First-principles data

formula & symmetry & functional & remark & E_mix (ref. GaAlTe3 and GaAlSe3, both Cc) [meV/atom] \\
\hline
Ga2Al2TeSe5 & P1 & PBEsol+D3(BJ) & doubtful: it includes the strain energy of another functional's geometry & 8.174 \\
Ga2Al2Te5Se & P1 & sX-LDA & doubtful: it includes the strain energy of another functional's geometry & 3.828 \\